[r2SCAN] AgAsHg2O4 (space group Pbam, #55): heavier-carrier mean m* = 0.84 m0
[r2SCAN] HSeTl (space group P21/m, #11): heavier-carrier mean m* = 0.38 m0